Calculations on a defect pair of boron incorporated on the gallium sublattice and a gallium vacancy defect (B_{Ga}–Vac_{Ga}) in alpha-GaN (spin magnetic moments of 1 and 0 μB in charge states -2 and -3, respectively) with DFT-HSE06 yield a mass-weighted atomic displacement between the relaxed -2 and -3 charge states of 1.55 amu^½ Å and a largest atom displacement on changing charge state, -2/-3 of 0.11 angstrom.

With DFT-HSE06, we obtain for interstitial O near the interface of amorphous HfO2 on amorphous InGaZn4O7 (1.2 Å into the amorphous HfO2 from interface 1, bonded to 2 O at charge +2, bonded to 2 Hf + 1 Zn at charge -2) (remark: one site in one model; a metastable level; the glass itself may hold the carrier; the defect moves or rebonds away from this site; this method missed its lab check; includes rebonding) a ΔQ between the relaxed geometries of charge states 0 and -1 of 6.6 amu^½ Å.

Calculations on niobium incorporated on the silicon sublattice (Nb_{Si}) in beta-Si3N4 (μ_tot(q = -3) = 0 μB, μ_tot(q = -4) = 1 μB, q = -3 in a metastable atomic configuration) with DFT-HSE06 (remark: one charge is never the lowest (negative U); an unsure charge correction) yield a mass-weighted atomic displacement between the relaxed -3 and -4 charge states of 1.59 amu^½ Å and a largest atom displacement on changing charge state, -3/-4 of 0.13 angstrom.

Calculations on tellurium incorporated on the oxygen sublattice (Te_{O}) in m-ZrO2 (4-coordinate O site, mean O–Zr bond length 2.21 Å, spin-only moments 0 μB (charge +6) and 1 μB (charge +5)) with DFT-HSE06 (remark: it has rearranged away from the named sites; one charge is never the lowest (negative U); an unsure charge correction) yield a mass-weighted atomic displacement between the relaxed +6 and +5 charge states of 5.90 amu^½ Å and a largest atom displacement on changing charge state, +6/+5 of 1.04 angstrom.

Calculations on a nitrogen vacancy defect (Vac_{N}) in sinoite (Si2N2O) (spin magnetic moments of 0 and 1 μB in charge states -1 and -2, respectively) with HISS yield a mass-weighted atomic displacement between the relaxed -1 and -2 charge states of 1.47 amu^½ Å and a largest atom displacement on changing charge state, -1/-2 of 0.11 angstrom.

Calculations on interstitial H near the interface of monoclinic HfO2(001) on amorphous SiO2 (1.5 Å into the amorphous SiO2 from interface 1, bonded to 1 O at charge +1, bonded to 1 Hf + 1 Si at charge -1) with DFT-HSE06 (remark: one site in one model; this method missed its lab check; includes rebonding) yield a ΔQ between the relaxed geometries of charge states +1 and -1 of 10.8 amu^½ Å.

With HISS, we obtain for interstitial Mg in diamond cubic Si (Fd-3m) (net spin 1 μB at charge +1 and 0 μB at charge 0) (remark: depends on the cell's size) a mass-weighted atomic displacement between the relaxed +1 and 0 charge states of 0.15 amu^½ Å and a largest atom displacement on changing charge state, +1/0 of 0.00 angstrom.

Calculations on a lattice vacancy (Vac_{C}) in cubic diamond (C) (spin magnetic moments of 3 and 2 μB in charge states -1 and -2, respectively) with DFT-r2SCAN yield a mass-weighted atomic displacement between the relaxed -1 and -2 charge states of 0.40 amu^½ Å and a largest atom displacement on changing charge state, -1/-2 of 0.04 angstrom.

Calculations on iron at an interstitial site (Fe_{i}) in 4H-SiC (spin magnetic moments of 1 and 0 μB in charge states -1 and -2, respectively) with DD-r2SCAN yield a mass-weighted atomic displacement between the relaxed -1 and -2 charge states of 0.77 amu^½ Å and a largest atom displacement on changing charge state, -1/-2 of 0.06 angstrom.

With DD-r2SCAN, we obtain for lithium incorporated on the hafnium sublattice (Li_{Hf}) in baddeleyite-type HfO2 (spin magnetic moments of 1 and 0 μB in charge states 0 and -1, respectively) a mass-weighted atomic displacement between the relaxed 0 and -1 charge states of 3.62 amu^½ Å and a largest atom displacement on changing charge state, 0/-1 of 0.28 angstrom.

Calculations on a defect pair of carbon incorporated on the oxygen sublattice and hydrogen at an interstitial site (C_{O}–H_{i}) in α-quartz SiO2 (spin magnetic moments of 1 and 0 μB in charge states 0 and -1, respectively) with DD-r2SCAN yield a mass-weighted atomic displacement between the relaxed 0 and -1 charge states of 1.65 amu^½ Å and a largest atom displacement on changing charge state, 0/-1 of 0.14 angstrom.

With DFT-r2SCAN, we obtain for a gallium vacancy defect (Vac_{Ga}) in ZB GaAs (spin magnetic moments of 2 and 1 μB in charge states -1 and -2, respectively) a mass-weighted atomic displacement between the relaxed -1 and -2 charge states of 2.23 amu^½ Å and a largest atom displacement on changing charge state, -1/-2 of 0.09 angstrom.